Calculated properties

Q: What does DFT-HSE06 give for K2SnGeTe4 (Fmm2)?
A: The effective mass of electrons is 0.34 mₑ.

Task: estimate the mTASK result for MgAg2SiS4 (I-42m).
Answer: effective mass of electrons 0.32 mₑ

Task: estimate the r2SCAN+SOC result for Al5N2P3 (R3m) (remark: doubtful: the gap is so narrow that the bands may be inverted).
Answer: effective mass of electrons 0.20 mₑ

Q: What does r2SCAN+D3(BJ)-ATM give for ZnIn6SiN8 (P-42m) (remark: doubtful: the gap is so narrow that the bands may be inverted)?
A: The effective mass of electrons is 0.05 mₑ.